Relaxed structures from a DFT study of the P vacancy at the P core of the Lomer edge dislocation in InP (F-43m)

They can include metastable forms and reference structures, such as a clean host or a free molecule. Learned potentials proposed many of the starting structures, and made any amorphous part.

The defect in the dipole's cell (In280P279, charge -1), relaxed in r2SCAN:
559
Lattice="20.6708 -20.9767 -2.0937 20.6722 20.9767 2.0832 0 0 16.707" pbc="T T T"
In 20.447 -18.736 -0.005
P 22.709 -17.279 -0.006
P 18.37 -17.247 -0.005
In 21.245 -12.781 -0.006
In 25.379 -12.811 -0.007
In 17.26 -12.586 -0.004
In 13.093 -12.396 -0.004
P 27.543 -11.357 -0.008
P 23.336 -11.266 -0.007
P 15.233 -11.085 -0.005
P 19.32 -11.145 -0.005
P 10.998 -11.042 -0.004
In 8.95 -6.912 -0.003
In 13.091 -6.907 -0.004
In 17.19 -6.822 -0.004
In 21.203 -6.731 -0.006
In 25.358 -6.736 -0.008
In 29.583 -6.658 -0.008
In 33.801 -6.659 -0.01
P 11.019 -5.527 -0.003
P 6.93 -5.429 -0.003
P 15.111 -5.424 -0.003
P 19.128 -5.217 -0.005
P 23.242 -5.219 -0.007
P 27.417 -5.177 -0.009
P 35.967 -5.184 -0.011
P 31.691 -5.071 -0.009
In 9.645 -1.22 -0.001
In 12.385 -1.221 -0.003
In 1.536 -0.754 0.009
In 5.704 -0.841 0.001
In 16.319 -0.84 -0.003
In 20.483 -0.76 -0.004
In 24.699 -0.728 -0.003
In 34.392 -0.676 -0.048
In 38.678 -0.739 -0.008
In 28.985 -0.64 -0.005
In 35.722 5.538 0.56
In 18.908 -15.753 2.046
P 20.188 -20.212 2.09
In 23.07 -15.794 2.067
P 21.054 -14.271 2.069
P 25.243 -14.325 2.077
P 17.097 -14.028 2.065
In 23.357 -9.762 2.08
In 27.542 -9.804 2.08
In 11.022 -9.67 2.099
In 15.219 -9.683 2.076
In 19.302 -9.73 2.096
P 8.918 -8.309 2.093
P 13.124 -8.307 2.087
P 25.448 -8.258 2.081
P 17.272 -8.237 2.087
P 21.322 -8.201 2.088
P 29.617 -8.215 2.08
In 11.017 -4.122 2.087
In 7.058 -4.013 2.087
In 14.978 -4.009 2.086
In 18.899 -3.757 2.085
In 23.022 -3.734 2.083
In 27.272 -3.662 2.081
In 36.108 -3.665 2.079
In 31.706 -3.513 2.08
P 9.066 -2.573 2.086
P 12.967 -2.571 2.086
P 5.245 -2.28 2.087
P 16.788 -2.273 2.085
P 20.885 -2.216 2.084
P 25.054 -2.206 2.083
P 38.328 -2.219 2.079
P 29.371 -2.12 2.081
P 34.013 -2.121 2.079
In 8.455 2.012 2.086
In 13.536 2.012 2.084
In 4.101 2.19 2.088
In 17.852 2.187 2.083
In 22.062 2.222 2.082
In 26.203 2.27 2.082
In 36.699 2.267 2.08
In 33.859 2.604 2.081
In 30.115 2.798 2.08
P 11.002 3.205 2.085
P 6.39 3.603 2.087
P 15.593 3.609 2.084
P 19.886 3.714 2.083
P 24.054 3.764 2.082
P 27.953 4.063 2.081
P 32.045 4.369 2.08
In 8.933 8.002 2.086
In 13.098 8.004 2.085
In 17.325 8.168 2.083
In 21.466 8.199 2.082
In 25.522 8.328 2.081
In 29.6 8.529 2.08
P 11.016 9.597 2.085
P 15.163 9.62 2.084
P 19.376 9.708 2.083
P 23.444 9.772 2.081
P 27.496 9.877 2.081
In 25.528 14.145 2.081
In 17.355 14.236 2.083
In 21.512 14.234 2.081
P 19.474 15.747 2.079
P 23.587 15.747 2.082
In 35.722 5.536 3.59
In 31.772 5.797 4.119
P 29.651 7.102 4.144
P 33.845 7.149 4.137
In 20.667 -18.754 4.172
P 22.835 -17.26 4.167
P 18.698 -17.203 4.162
In 21.235 -12.787 4.155
In 25.375 -12.812 4.163
In 17.191 -12.639 4.167
In 13.162 -12.465 4.155
P 27.54 -11.358 4.167
P 23.327 -11.271 4.165
P 19.274 -11.194 4.171
P 11.047 -11.106 4.165
P 15.233 -11.073 4.174
In 8.949 -6.911 4.184
In 13.093 -6.908 4.177
In 17.187 -6.823 4.177
In 21.203 -6.731 4.178
In 25.357 -6.737 4.17
In 29.582 -6.658 4.169
In 33.801 -6.659 4.169
P 11.02 -5.528 4.176
P 6.93 -5.429 4.178
P 15.111 -5.423 4.177
P 19.126 -5.219 4.174
P 23.241 -5.219 4.174
P 27.417 -5.178 4.171
P 35.967 -5.184 4.169
P 31.691 -5.071 4.169
In 9.644 -1.218 4.173
In 12.384 -1.219 4.173
In 1.536 -0.754 4.167
In 5.704 -0.841 4.173
In 16.319 -0.839 4.171
In 20.484 -0.758 4.17
In 24.7 -0.727 4.167
In 34.391 -0.677 4.207
In 38.678 -0.74 4.166
In 28.985 -0.64 4.167
P 7.919 0.617 4.177
P 14.104 0.622 4.172
P 3.726 0.735 4.179
P 18.295 0.741 4.172
P 22.496 0.771 4.172
P 26.716 0.827 4.172
P 36.649 0.768 4.207
P 32.815 1.346 4.177
P 30.598 1.366 4.174
In 11.01 4.801 4.171
In 6.622 5.099 4.17
In 15.394 5.103 4.171
In 19.609 5.191 4.169
In 23.743 5.231 4.167
In 27.737 5.501 4.159
P 8.9 6.434 4.172
P 13.121 6.437 4.172
P 17.445 6.659 4.171
P 21.627 6.721 4.17
P 25.632 6.889 4.165
In 11.019 11.162 4.173
In 15.167 11.173 4.172
In 19.356 11.212 4.171
In 23.426 11.22 4.17
In 27.506 11.281 4.17
P 17.265 12.713 4.172
P 25.45 12.721 4.17
P 13.092 12.761 4.173
P 21.405 12.754 4.171
In 19.685 17.231 4.172
In 23.807 17.213 4.171
P 21.819 18.752 4.171
P 35.583 4.172 5.949
In 18.993 -15.742 6.249
P 17.103 -14.087 6.243
In 37.216 2.295 6.226
In 29.946 2.761 6.246
In 33.52 2.783 6.196
P 31.716 4.477 6.237
In 29.621 8.503 6.232
P 27.515 9.86 6.248
P 20.214 -20.205 6.26
In 23.107 -15.786 6.255
P 25.267 -14.315 6.257
P 21.101 -14.247 6.256
In 19.288 -9.76 6.265
In 23.353 -9.766 6.255
In 27.54 -9.806 6.256
In 11.036 -9.712 6.261
In 15.215 -9.686 6.266
P 8.936 -8.335 6.263
P 13.119 -8.316 6.264
P 25.444 -8.261 6.257
P 17.271 -8.246 6.264
P 21.307 -8.219 6.262
P 29.615 -8.216 6.257
In 11.016 -4.119 6.263
In 7.057 -4.01 6.265
In 14.978 -4.006 6.264
In 18.899 -3.754 6.26
In 23.023 -3.731 6.261
In 27.271 -3.661 6.259
In 36.118 -3.678 6.266
In 31.692 -3.526 6.264
P 9.065 -2.569 6.262
P 12.967 -2.569 6.262
P 5.245 -2.276 6.263
P 16.788 -2.27 6.261
P 20.886 -2.213 6.259
P 25.056 -2.202 6.257
P 38.324 -2.214 6.262
P 29.374 -2.118 6.257
P 34.01 -2.149 6.285
In 8.489 2.011 6.263
In 13.536 2.012 6.26
In 4.187 2.185 6.265
In 17.839 2.186 6.26
In 22.027 2.217 6.26
In 26.127 2.254 6.258
P 11.014 3.208 6.261
P 6.441 3.61 6.262
P 15.587 3.611 6.26
P 19.865 3.717 6.26
P 24.004 3.767 6.259
P 27.833 4.072 6.255
In 8.932 8.002 6.259
In 13.098 8.004 6.26
In 17.326 8.169 6.259
In 21.469 8.199 6.257
In 25.53 8.325 6.254
P 11.016 9.597 6.261
P 15.164 9.62 6.26
P 19.378 9.707 6.259
P 23.45 9.769 6.257
In 25.528 14.144 6.259
In 17.355 14.236 6.262
In 21.512 14.234 6.261
P 19.474 15.746 6.264
P 23.587 15.746 6.26
In 35.693 5.466 8.196
In 20.684 -18.758 8.348
P 22.847 -17.258 8.347
P 18.72 -17.197 8.348
In 21.249 -12.775 8.348
In 25.382 -12.808 8.347
In 17.182 -12.676 8.349
In 13.158 -12.489 8.349
P 27.544 -11.356 8.346
P 23.336 -11.264 8.347
P 19.26 -11.216 8.349
P 15.231 -11.097 8.349
In 8.954 -6.925 8.35
In 13.088 -6.908 8.349
In 17.189 -6.822 8.349
In 21.201 -6.737 8.347
In 25.355 -6.739 8.347
In 29.579 -6.663 8.348
In 33.802 -6.663 8.348
P 11.016 -5.528 8.35
P 6.936 -5.437 8.349
P 15.109 -5.426 8.349
P 19.128 -5.219 8.348
P 23.239 -5.222 8.347
P 27.416 -5.179 8.348
In 12.386 -1.217 8.35
In 16.32 -0.838 8.349
In 20.485 -0.76 8.347
In 24.705 -0.729 8.346
In 38.669 -0.71 8.333
In 29.003 -0.636 8.341
In 34.411 -0.631 8.342
P 14.106 0.622 8.349
P 18.296 0.741 8.348
P 22.497 0.77 8.347
P 26.722 0.831 8.347
P 36.664 0.87 8.334
P 30.617 1.391 8.339
P 32.852 1.419 8.328
In 11.016 4.802 8.35
In 15.393 5.102 8.349
In 19.602 5.192 8.348
In 23.729 5.233 8.347
In 27.715 5.505 8.344
In 31.706 5.82 8.33
P 8.912 6.438 8.35
P 13.123 6.438 8.349
P 17.441 6.661 8.348
P 21.616 6.724 8.347
P 25.613 6.894 8.346
P 29.603 7.136 8.34
P 33.818 7.12 8.326
In 11.018 11.161 8.35
In 15.168 11.172 8.349
In 19.358 11.212 8.348
In 23.429 11.218 8.346
In 27.514 11.269 8.338
P 25.458 12.713 8.343
P 21.407 12.752 8.35
In 23.806 17.216 8.346
P 21.82 18.759 8.343
P 11.049 -11.118 8.35
P 35.969 -5.19 8.354
P 31.689 -5.077 8.352
In 9.647 -1.218 8.35
In 1.549 -0.763 8.35
In 5.711 -0.842 8.351
P 7.926 0.619 8.351
P 3.738 0.738 8.353
In 6.641 5.102 8.35
P 17.266 12.712 8.35
P 13.092 12.759 8.35
In 19.686 17.238 8.354
P 20.214 -20.205 10.436
In 23.107 -15.786 10.439
In 18.993 -15.742 10.448
P 25.267 -14.315 10.437
P 21.101 -14.247 10.44
In 19.288 -9.759 10.432
In 23.352 -9.766 10.44
In 27.538 -9.808 10.437
In 11.035 -9.71 10.439
In 15.215 -9.685 10.432
P 8.936 -8.333 10.438
P 13.119 -8.315 10.435
P 25.444 -8.262 10.437
P 17.271 -8.246 10.434
P 21.307 -8.218 10.434
P 29.613 -8.221 10.435
In 11.017 -4.12 10.437
In 7.059 -4.013 10.434
In 14.978 -4.007 10.436
In 18.9 -3.755 10.435
In 23.023 -3.732 10.433
In 27.274 -3.658 10.434
In 36.115 -3.658 10.432
In 31.7 -3.512 10.433
P 9.066 -2.57 10.438
P 12.968 -2.569 10.437
P 5.246 -2.279 10.438
P 16.789 -2.271 10.436
P 20.886 -2.214 10.435
P 25.057 -2.203 10.434
P 38.319 -2.183 10.432
P 29.377 -2.11 10.434
P 34.018 -2.106 10.433
In 8.494 2.009 10.44
In 13.538 2.011 10.438
In 4.197 2.183 10.441
In 17.84 2.185 10.437
In 22.027 2.216 10.436
In 26.126 2.254 10.435
In 37.256 2.283 10.432
In 29.949 2.762 10.433
In 33.506 2.783 10.433
P 11.017 3.207 10.439
P 6.448 3.611 10.44
P 15.588 3.611 10.438
P 19.865 3.717 10.437
P 24.003 3.767 10.436
P 27.834 4.071 10.434
P 35.588 4.139 10.432
P 31.712 4.484 10.434
In 8.936 8.003 10.439
In 13.099 8.004 10.438
In 17.325 8.168 10.437
In 21.465 8.2 10.436
In 25.523 8.328 10.435
In 29.601 8.522 10.434
P 11.017 9.597 10.438
P 15.163 9.619 10.437
P 19.376 9.707 10.436
P 23.445 9.771 10.436
P 27.499 9.875 10.435
In 25.533 14.137 10.433
In 17.359 14.232 10.442
In 21.514 14.235 10.439
P 19.475 15.748 10.443
P 23.592 15.744 10.434
P 17.103 -14.087 10.455
In 20.667 -18.755 12.524
P 22.835 -17.261 12.527
P 18.698 -17.204 12.535
In 21.234 -12.787 12.541
In 25.374 -12.813 12.53
In 17.192 -12.638 12.53
In 13.161 -12.464 12.543
P 27.539 -11.359 12.526
P 23.326 -11.271 12.529
P 19.274 -11.194 12.526
P 11.046 -11.105 12.535
P 15.233 -11.073 12.525
In 8.949 -6.91 12.518
In 13.093 -6.907 12.522
In 17.188 -6.823 12.522
In 21.203 -6.73 12.517
In 25.358 -6.736 12.522
In 29.58 -6.661 12.52
In 33.802 -6.663 12.519
P 11.019 -5.527 12.525
P 6.929 -5.428 12.523
P 15.111 -5.423 12.524
P 19.127 -5.218 12.523
P 23.242 -5.218 12.521
P 27.418 -5.176 12.521
P 35.969 -5.189 12.512
P 31.69 -5.076 12.515
In 9.647 -1.221 12.528
In 12.386 -1.22 12.526
In 1.549 -0.764 12.531
In 5.712 -0.845 12.528
In 16.32 -0.84 12.526
In 20.485 -0.761 12.525
In 24.705 -0.731 12.524
In 38.669 -0.71 12.531
In 29.003 -0.636 12.527
In 34.411 -0.631 12.523
P 7.926 0.618 12.528
P 14.106 0.621 12.526
P 3.74 0.736 12.528
P 18.295 0.74 12.525
P 22.497 0.77 12.524
P 26.721 0.83 12.523
P 36.664 0.87 12.53
P 30.617 1.391 12.528
P 32.852 1.419 12.538
In 11.016 4.801 12.528
In 6.641 5.101 12.53
In 15.393 5.102 12.526
In 19.602 5.191 12.525
In 23.729 5.232 12.525
In 27.715 5.504 12.525
In 31.707 5.82 12.537
P 8.912 6.438 12.528
P 13.123 6.438 12.527
P 17.441 6.66 12.526
P 21.616 6.723 12.525
P 25.613 6.893 12.524
P 29.604 7.136 12.528
P 33.818 7.12 12.54
In 11.017 11.158 12.528
In 15.169 11.169 12.527
In 19.36 11.208 12.526
In 23.431 11.218 12.526
In 27.514 11.27 12.531
P 17.268 12.706 12.527
P 25.458 12.716 12.526
P 13.091 12.754 12.527
P 21.409 12.75 12.526
In 23.809 17.212 12.522
In 19.678 17.252 12.525
P 21.824 18.756 12.523
In 35.693 5.466 12.667
P 20.188 -20.211 14.607
In 23.07 -15.795 14.628
P 21.053 -14.271 14.626
P 25.243 -14.325 14.617
P 17.099 -14.026 14.633
In 23.357 -9.762 14.613
In 27.541 -9.804 14.612
In 11.022 -9.67 14.601
In 15.219 -9.683 14.622
In 19.302 -9.73 14.601
P 8.918 -8.308 14.609
P 13.124 -8.307 14.612
P 25.448 -8.258 14.611
P 17.272 -8.237 14.612
P 21.322 -8.201 14.607
P 29.617 -8.215 14.61
In 11.017 -4.122 14.615
In 7.058 -4.012 14.615
In 14.978 -4.009 14.615
In 18.9 -3.756 14.612
In 23.023 -3.732 14.612
In 27.271 -3.66 14.61
In 36.118 -3.677 14.6
In 31.692 -3.525 14.603
P 9.066 -2.571 14.616
P 12.968 -2.571 14.615
P 5.245 -2.277 14.618
P 16.788 -2.272 14.614
P 20.886 -2.214 14.614
P 25.055 -2.203 14.614
P 38.324 -2.213 14.603
P 29.374 -2.117 14.612
P 34.01 -2.149 14.581
In 8.489 2.01 14.616
In 13.536 2.01 14.615
In 4.187 2.184 14.616
In 17.839 2.184 14.613
In 22.027 2.216 14.612
In 26.127 2.253 14.612
In 37.217 2.294 14.638
In 29.947 2.761 14.621
P 11.014 3.207 14.616
P 6.441 3.609 14.617
P 15.587 3.61 14.615
P 19.865 3.716 14.613
P 24.004 3.766 14.613
P 27.833 4.072 14.614
P 31.716 4.477 14.631
In 8.931 8.001 14.619
In 13.098 8.003 14.617
In 17.327 8.167 14.615
In 21.47 8.198 14.615
In 25.531 8.324 14.616
In 29.621 8.503 14.635
P 11.015 9.595 14.617
P 15.164 9.618 14.616
P 19.379 9.705 14.615
P 23.451 9.768 14.614
P 27.516 9.861 14.621
In 25.527 14.146 14.611
In 17.358 14.233 14.611
In 21.511 14.237 14.61
P 23.587 15.75 14.614
P 19.473 15.75 14.607
In 18.907 -15.754 14.651
In 33.52 2.782 14.671
P 35.583 4.171 14.914
P 7.92 0.616 16.703
P 14.104 0.62 16.703
P 3.727 0.735 16.703
P 18.294 0.74 16.702
P 22.496 0.77 16.7
P 26.715 0.826 16.699
P 36.649 0.77 16.658
P 32.816 1.347 16.691
P 30.599 1.366 16.693
In 11.01 4.8 16.707
In 6.622 5.098 16.71
In 15.394 5.102 16.704
In 19.609 5.19 16.703
In 23.744 5.231 16.704
In 27.738 5.5 16.709
In 31.772 5.797 16.749
P 8.9 6.433 16.707
P 13.121 6.436 16.704
P 17.445 6.658 16.703
P 21.627 6.72 16.703
P 25.632 6.888 16.704
P 29.651 7.102 16.724
P 33.844 7.151 16.728
In 11.018 11.161 16.704
In 15.168 11.172 16.703
In 19.356 11.212 16.702
In 23.426 11.22 16.699
In 27.506 11.281 16.699
P 17.265 12.713 16.701
P 25.45 12.721 16.699
P 13.092 12.759 16.703
P 21.405 12.754 16.699
In 19.686 17.239 16.697
In 23.805 17.218 16.704
P 21.819 18.761 16.707
